Calculated properties

crystal; symmetry; system; theory; remark; result
amorphous SiO2 surface with 4.1 OH groups per nm²; -; "band of the O-H stretch of hydrogen-bonded OH bonded to Si (the lower in wavenumber of 2 such; one mode per cell) at the reacting site before the step O-H* + O-Hf(OH)3* → (O)2Hf(OH)2* + H2O (earlier: HfCl4 binds at O-H and loses Cl as HCl, then H2O replaces the grafted group's Cl with OH, releasing HCl (three times)), 1.5 nm² cell"; DFT-PBEsol; "not checked against measurements; one small patch, and a learned potential made the glass"; IR intensity per cell with the field normal to the surface 600 km/mol
Pd(111) (clean surface); -; Si atom (bonded to 2 N and 2 C) of intact adsorbed SiMe2(NMe2)2, coverage 0.95 per nm²; RPBE ΔSCF on r2SCAN+rVV10 geometries; its lab check passed, but had no case like this; Si 2p3/2 binding energy (referenced to the Fermi level, calibrated to one measured line) 101.44 eV
orthorhombic IrSi (iridium monosilicide); No. 62; magnesium-for-iridium substitution (MgIr); PBEsol on r2SCAN geometries; not checked against measurements; solution energy of Mg relative to bulk Mg and bulk Ir 0.81 eV
wurtzite AlN; P63mc; Os on Al's site, charge +3, spin 1, about C3v symmetry, nucleus: Al with 4 N at 1.84 to 2.03 Å, 3.1 Å from the atom with the most spin, mean of 3 alike; PBEsol on HSE06 geometries; -; "quadrupole coupling constant CQ(²⁷Al) 14.5 MHz; Voronoi spin population of the atom 0.014 electrons"
α-AlF3(01-12) with one added AlF3 unit; -; ligand transfer F* + Hhfac → hfac* + HF, which hands hfac to the added Al atom (originally bonded to 5 F), 1.92 nm² cell; RPBE//r2SCAN+rVV10; not checked against measurements; "reactant adsorption energy before reaction (negative means binding) -0.26 eV; reaction energy before product desorption, relative to the separated reactants 1.78 eV; net reaction energy including product desorption, relative to the separated reactants, for the lowest-energy surface form found 0.69 eV"
N out-diffusion at the Ni/Si-terminated NiSi(010) surface; -; axes b < a < c, the most weakly bound atom of an adsorbed layer of 10.4 N atoms/nm² (6 per cell), with the others left on the surface, from its most stable site up to 2.15 Å deep to that on the surface; BEEF-vdW + harmonic transition-state theory on rescaled rev-vdW-DF2 geometries and vibrations; "not checked against measurements; a host atom moved far off its site; metastable, as a structure with a displaced host atom lies lower; a lower route may have been missed; a lower minimum on the inner side makes the barrier from there higher; the saddle leads to a state with a displaced host atom"; "log10 k (k in s⁻¹) at 200 °C 6.1; log10 k (k in s⁻¹) at 300 °C 7.3; log10 k (k in s⁻¹) at 400 °C 8.1"
amorphous InGaZnO_x (In/Ga/Zn molar ratio 3/1/1); -; "O atom (bonded to 1 In, 1 Ga and 2 Zn; 2.82 Å from the defect) at an O vacancy holding two H (charge 0; as two H on metals; the missing O was bonded to 2 In and 1 Ga; nearest metals In at 1.8 Å, Ga at 2.0 Å, In at 2.9 Å, Zn at 3.1 Å and In at 3.3 Å)"; DFT (r2SCAN); "not checked against measurements; a learned potential made the glass; includes a lasting rearrangement of the glass; with the core hole its sign may differ"; "initial-state chemical shift of the O 1s binding energy from its mean in the defect-free film 0.47 eV; initial-state O 1s core-level binding energy shift relative to the same atom in the defect-free structure 0.27 eV"
reaction Mo2N(s) + MoI4(g) → 2 MoI2(s) + MoN(s); -; -; r2SCAN+rVV10//rev-vdW-DF2; this method missed its lab check, putting depositions too far uphill; "ZPE-uncorrected reaction energy (electronic energies only) -2.75 eV; free energy change of the reaction at 200 °C, 1 bar of each gas -1.49 eV; free energy change of the reaction at 300 °C, 1 bar of each gas -1.24 eV; free energy change of the reaction at 400 °C, 1 bar of each gas -1.00 eV"
amorphous In-Ga oxide (In:Ga = 2:1); -; "O atom (bonded to 2 In and 2 Ga; 3.18 Å from the defect) at an O vacancy (charge +2; the missing O was bonded to 4 In; nearest metals In at 1.8 Å, In at 2.3 Å, In at 2.5 Å, In at 2.8 Å and Ga at 3.5 Å)"; HSE06 on r2SCAN geometries; "such values missed their lab check; a learned potential made the glass; includes a lasting rearrangement of the glass"; ¹⁷O quadrupolar coupling constant C_Q 3.15 MHz
Al(N(CH3)2) adsorbed on Al/Rh-terminated RhAl(110) precovered with 4.0 Cl per nm²; -; 1.01 nm² cell; optB88-vdW//rev-vdW-DF2; the same calculation in rev-vdW-DF2 missed its lab check on clean surfaces; "formation energy w.r.t. Al(s) + CH4(g) + NH3(g) + H2(g) -0.24 eV; ΔΔE_ads vs. clean surface (positive = weaker binding) -0.04 eV"
(111)-oriented Si slab terminated with one H per top atom and then given 2.6 Br-for-H substitutions per nm²; -; recoil ejection of SiBr from the surface, kick along the outward normal to the group SiBr as a whole, which has 3 Si-Si bonds to the surface and whose Si lies 2.25 Å below the highest atom, 1.15 nm² cell at 0 K; r2SCAN+rVV10 on r2SCAN geometries; the same calculation in r2SCAN missed its lab check on differences between elements' cohesive energies; neutral SiBr removal energy at frozen geometry 6.56 eV
beta-trisilicon tetranitride; -; nitrogen vacancy paired with an aluminum-for-silicon substitution (VN–AlSi), on the N site with 3 Si neighbours at a mean 1.73 Å, net spin 1 μB at charge +1 and 0 μB at charge 0; DFT (r2SCAN); "one charge is never the lowest (negative U); one charge would lose its carrier to a band; this method missed its lab check"; "charge-state transition level (+/0) referenced to the VBM -0.06 eV; charge-state transition level (+/0) under the CBM 5.04 eV"
excess Zr atom in non-crystalline Ti35Al15N50; -; relaxed from the largest voids, mean over sites; RPBE on r2SCAN geometries; "the same calculation in r2SCAN missed its lab check; a learned potential made the glass; an estimate, as the glass settled further at some sites; the glass settled further at some sites; single hops understate the barrier to diffusion"; insertion energy at the transition state of the easiest hop, with respect to bulk Zr 0.92 eV
gas-phase proton-transfer reaction Rh(CH2CHCH2)(CO)2 + PH3 → Rh(PH2)(CO)2 + CH3CHCH2; -; -; transition-state theory with Eckart tunneling on ωB97M-V//ωB97X-D3(BJ); this method missed its lab check on rates; "log10(k∞/k_coll) at 100 °C -16.3; log10(k∞/k_coll) at 200 °C -13.8; log10(k∞/k_coll) at 300 °C -12.2; log10(k∞/k_coll) at 400 °C -11.0"
Si/Ti-terminated TiSi(210) surface covered by a layer of F atoms; -; axes b < c < a, 10.3 F atoms/nm²; BEEF-vdW on rescaled rev-vdW-DF2 geometries; "the same calculation in rev-vdW-DF2 missed its lab check on pure metals; metastable, as a structure with a displaced host atom lies lower"; E_ads per F atom vs. gas-phase HF − ½ H2, negative when exothermic -0.99 eV
alpha-aluminum(III) oxide; No. 167; zirconium-for-aluminum substitution paired with a nitrogen-for-oxygen substitution (ZrAl–NO), in its lowest form at each charge; hybrid DFT (HSE06); "the supercell may bias an open shell's anisotropy; its two charges lie on unlike sites or axes; not checked against measurements"; "CTL (0/-1) referenced to the valence band edge, cell volume changed hydrostatically by -1.5% 6.992 eV; CTL (0/-1) referenced to the valence band edge, cell volume changed hydrostatically by +1.5% 6.853 eV; Fermi level above EV at which the stable charge state changes between 0 and -1, with -2% biaxial strain in the (001) plane 7.039 eV; Fermi level above EV at which the stable charge state changes between 0 and -1, with +2% biaxial strain in the (001) plane 6.567 eV; CTL (0/-1) from the valence band edge at -1% strain, [100] uniaxial loading, most favourable orientation 6.925 eV; CTL (0/-1) from the valence band edge at +1% strain, [100] uniaxial loading, most favourable orientation 6.848 eV"
monoclinic InGaZnO4 (indium gallium zinc oxide); No. 10; tungsten-for-gallium substitution (WGa), Ga and Zn ordered in rows, charge +1, spin 1, about Cs symmetry, nucleus: W with 5 O at 1.88 to 2.14 Å, part of the defect and with the most spin; DD-PBE0 on HSE06 geometries; "transition-metal guests' couplings missed their lab check; the orbital term is left out, and may be large; the isotropic part lacks core polarization"; dipolar hyperfine constant T(¹⁸³W) (A∥ = A_iso + 2T) 16.2 MHz
monoclinic hafnium(IV) oxide; No. 14; niobium-for-hafnium substitution paired with a lutetium-for-hafnium substitution (NbHf–LuHf), charge -1, spin 1/2, about C1 symmetry, nucleus: Hf with 7 O at 2.01 to 2.27 Å, 3.4 Å from the atom with the most spin; DD-PBE0 on HSE06 geometries; -; Voronoi spin population of the atom 0.006 electrons
4H-SiC; P63mc; Ga on Si's site next to vanadium (V, which isn't a vacancy) on Si's site, 4H polytype, charge -1, spin 1/2, on the hexagonal site of Si and the quasi-cubic site of Si, about Cs symmetry, nucleus: C with 2 Si at 1.84 Å, 1 V at 1.92 Å and 1 Ga at 2.02 Å, 1.92 Å from the atom with the most spin; PBEsol on HSE06 geometries; -; "¹³C Fermi contact term a -18.0 MHz; ¹³C anisotropic hyperfine parameter b (A∥ = a + 2b) -1.96 MHz; Voronoi spin population of the atom -0.014 electrons"
amorphous gallium-zinc oxide (1:1 Ga:Zn); -; "O atom (bonded to 2 Ga and 2 Zn; 3.68 Å from the defect) at interstitial H (charge +1; as a hydroxyl; nearest metals Ga at 2.4 Å, Zn at 2.4 Å, Ga at 3.0 Å, Zn at 3.1 Å and Zn at 3.5 Å)"; DFT (r2SCAN); "not checked against measurements; a learned potential made the glass; without the cell's charged background, about 0.2 eV higher per unit of positive charge; with the core hole its sign may differ"; "initial-state chemical shift of the O 1s binding energy from its mean in the defect-free film 0.12 eV; initial-state O 1s core-level binding energy shift relative to the same atom in the defect-free structure 0.23 eV"
cubic AlOs; No. 221; beryllium-for-osmium substitution (BeOs); DFT (r2SCAN); -; "net Bader charge of beryllium 0.57 e; Be site moment, m(Be) 0 μB; V_rel -1.3 Å3; shortest Be-Al interatomic distance 2.63 angstrom; shortest Be-Os interatomic distance 2.97 angstrom"
reaction Ni(EtCp)* → Ni* + (EtCp)* on Al-terminated Ni2Al3(10-11); -; -; rev-vdW-DF2; this method puts whole depositions too far uphill; reaction energy relative to isolated adsorbed species, without coadsorbate interactions 0.73 eV
bare Ir(111); -; "band of the symmetric Mo-F stretch of F bonded to Ir and Mo (mixed with the Ir-Mo stretch of Mo bonded to five F and Ir; skeletal bend at Mo bonded to five F and Ir; the lower in wavenumber of 2 such; one mode per cell) at the reacting site after the step MoF6 → MoF5* + F*, 1.0 nm² cell"; DFT-PBEsol; the product may have lower forms; mean length of the bonds involved in the stretch 2.131 angstrom
Cu replacing Si at the NiSi2(111)/TiN(111) coincidence interface (Si-terminated NiSi2, Ti-terminated TiN); -; substituting for Si 1.0 Å from the interface plane, one solute atom per 0.88 nm², matched at 7:12 surface cells, rotated by 10.9°, TiN strained by -2.8% and -2.8%; DFT (r2SCAN); "not checked against measurements; an idealized interface, with no sites tried inside the TiN"; energy of the segregated solute minus that of the solute on a substitutional site in bulk NiSi2 0.88 eV